Simulation summary

| Compound | Space group | Functional | Result |
|---|---|---|---|
| rhombohedral Fe₇Nb₃Ta₃ | R3m | SevenNet-l3i5 (machine-learned potential) | shear modulus (Hill average) 66.70 GPa; Young's modulus (Hill average) 179.8 GPa; highest zone-centre vibration of the computed cell 312.7 cm⁻¹; energy of mixing from Ta6Fe7 and Nb6Fe7 in the R-3m structure 0.297 meV/atom; Poisson's ratio (Hill average) 0.348; longitudinal speed of sound in a polycrystal 5.104 km/s |
| Mg6AsP2Br3 | R32 | PET-OMAD-S (machine-learned potential) | shear modulus (Hill average) 15.36 GPa; Young's modulus (Hill average) 41.31 GPa; highest zone-centre vibration of the computed cell 295.6 cm⁻¹; energy of mixing from Mg2PBr and Mg2AsBr in the P-6m2 structure -0.962 meV/atom; Poisson's ratio (Hill average) 0.345 |
| monoclinic BiSb₃Se₃Te₃ | Cm | MACE-MPA-0+D3(BJ) (machine-learned potential) | shear modulus (Hill average) 16.37 GPa; Young's modulus (Hill average) 42.21 GPa; Poisson's ratio (Hill average) 0.289 |
| triclinic ZrHfBr₇Cl | P1 | PET-OMAD-S+D3(BJ) (machine-learned potential) | shear modulus (Hill average) 8.55 GPa; Young's modulus (Hill average) 21.48 GPa; highest zone-centre vibration of the computed cell 290.0 cm⁻¹; energy of mixing from HfZrCl8 and HfZrBr8 in the P2 structure 0.670 meV/atom |